Calculated properties

At the r²SCAN+rVV10 level, KBiRe2O6 in Pmn21, orthorhombic shows a K0 of 150 GPa.

At the r²SCANh level, Sr27Se20S6 in Fm-3m shows a calculated bandgap energy of 0.72 eV.

According to r²SCANh, ScCrO4 in I41/amd has a band gap calculated with the r2SCANh hybrid functional of 1.09 eV and a ΔEg (smallest vertical gap minus band gap, r²SCANh) of 0.33 eV.

At the r²SCAN level, Fe2Ni in Pnma, orthorhombic shows a net magnetic moment μ of 2.11 Bohr magnetons per atom.